Calculated properties

Calculations on D022 TaNi<sub>3</sub> with DFT (LDA) yield a N(E) within ~0.2 eV of E<sub>F</sub> of 0.369 states/eV per atom and an average v<sub>F</sub> of 4.450 10⁵ m/s.